With PBEsol, we obtain for BaSrF2ClI (Pm) a unit cell dimension a of 7.999 Å, a lattice constant b of 4.269 Å, a lattice parameter c of 8.562 Å, a ρ of 4.831 g/cm^3, a mean nearest-neighbour distance of 2.753 Å and a cell angle beta (conventional cell) of 90.05 degrees.